DFT results

Crystal  Space group  Case  Theory  Result
LaMn6VO12  R-3  -  r2SCAN  D$_{calc}$ 5.67 g/cm³; energy above the lowest-energy combination of other phases 54 meV per atom; cohesive energy (E$_{coh}$) 5.49 eV/atom; total density of states (TDOS) at E$_{F}$ 0.13 per eV per atom
Rb$_{2}$NaCeF$_{6}$  Fm$\bar{3}$m  -  r2SCAN+U  average volume per atom 18.5 A^3/atom
CsHSO4·H2O  P1  -  r2SCAN+rVV10  D$_{calc}$ 2.92 g/cm³; energy above the lowest-energy combination of other phases 25 meV per atom; cohesive energy (E$_{coh}$) 4.01 eV/atom
BaCoO$_{2}$  C2/c  -  r2SCAN  D$_{calc}$ 5.73 g/cm³; energy above the lowest-energy combination of other phases 74 meV per atom; cohesive energy (E$_{coh}$) 5.06 eV/atom
YPO$_{4}$·H$_{2}$O  P3$_{2}$  -  r2SCAN+rVV10  enthalpy of formation -2.57 eV/atom
Eu2TiN3H  Immm  -  r2SCAN  maximum local magnetic moment 6.23 Bohr magnetons; spontaneous magnetization 1.57 T; absolute value of the spin polarization at E$_{F}$ 100 %; E(lowest non-FM order) − E(FM) 29 meV per magnetic atom
In$_{2}$HfWO$_{8}$  P1  -  r2SCANh  net magnetic moment μ 0.00 Bohr magnetons per atom
CrFeNi$_{2}$  I4/mmm  -  r2SCAN  energy above the lowest-energy combination of other phases 90 meV per atom; total density of states (TDOS) at E$_{F}$ 0.42 per eV per atom
sodium aurate  Cmcm  -  r2SCAN  net magnetic moment μ 0.00 Bohr magnetons per atom
CaMn$_{2}$Sb$_{2}$  P$\bar{3}$m1  -  r2SCAN+rVV10  energy released on N$_{2}$ uptake 2.20 eV per molecule
BaNi(TeO$_{3}$)$_{2}$  P$\bar{3}$  -  r2SCAN+U  maximum local magnetic moment 1.73 Bohr magnetons; spontaneous magnetization 0.00 T; E(lowest non-FM order) − E(FM) -1 meV per magnetic atom
CsPbO(CO$_{3}$)  Cm  -  r2SCAN+rVV10  D$_{calc}$ 5.46 g/cm³; energy above the lowest-energy combination of other phases 55 meV per atom; cohesive energy (E$_{coh}$) 4.84 eV/atom
BHS  R$\bar{3}$  -  r2SCAN  enthalpy of formation -0.35 eV/atom
VMnH$_{4}$  P4/mmm  -  r2SCAN  net magnetic moment μ 0.00 Bohr magnetons per atom
Hg$_{2}$As$_{3}$Cl  C2/c  -  r2SCAN+rVV10  D$_{calc}$ 7.41 g/cm³; energy above the lowest-energy combination of other phases -26 meV per atom; cohesive energy (E$_{coh}$) 2.28 eV/atom
CoCrVO$_{7}$  P1  element: Li  r2SCAN  mean binding energy of lithium in the interstices 4.00 eV/atom; mean lithium intercalation potential 4.00 V; volume expansion upon Li insertion 10.4 %; lithium atoms accommodated per host formula unit 1; energy of the Li-filled structure relative to competing phases 37 meV per atom
Fe$_{7}$RhN  P4/mmm  -  r2SCAN  net magnetic moment μ 2.35 Bohr magnetons per atom
GdAuS$_{2}$  C2/m  -  r2SCAN  average volume per atom 27.3 A^3/atom
Fr$_{4}$TlIBr$_{4}$  Cm  -  r2SCAN+rVV10  enthalpy of formation -1.72 eV/atom
Sr$_{5}$(BO$_{3}$)$_{3}$Cl  C222$_{1}$  -  r2SCAN  D$_{calc}$ 4.08 g/cm³; energy above the lowest-energy combination of other phases -1 meV per atom; cohesive energy (E$_{coh}$) 6.11 eV/atom
YFe2P2  I4/mmm  -  r2SCAN  shear modulus 113.1 GPa; modulus of elasticity 253 GPa
Sb$_{2}$TeSe$_{2}$  R3m  -  HSE06  calculated bandgap 0.44 eV
strontium dicarbide-II  C2/c  -  HSE06  calculated bandgap 3.48 eV
RbInTe2  I4/mcm  -  PBE  calculated bandgap 1.13 eV
Sr4Ta2O9  C2/c  -  r2SCAN  average volume per atom 14.4 A^3/atom
Ca$_{2}$BeP$_{2}$  Pnma  -  HSE06  calculated bandgap 0.82 eV
(ClO2)RuF6  No. 13  -  r2SCAN+rVV10  average volume per atom 13.6 A^3/atom
PbGeO$_{4}$  I4$_{1}$/a  -  HSE06  calculated smallest direct gap 1.17 eV
Be$_{2}$SiC$_{2}$  P6$_{3}$mc  -  PBE  enthalpy of formation -0.10 eV/atom
CeRuGe  P4/nmm  -  r2SCAN  D$_{calc}$ 8.25 g/cm³; energy above the lowest-energy combination of other phases 13 meV per atom; cohesive energy (E$_{coh}$) 5.44 eV/atom; total density of states (TDOS) at E$_{F}$ 1.12 per eV per atom
NbMoI8  Cc  -  r2SCAN+rVV10  average volume per atom 36.2 A^3/atom
Cu$_{3}$BrCl$_{2}$  Imm2  spin-paired calculation  r2SCAN+rVV10  bulk elastic modulus 58 GPa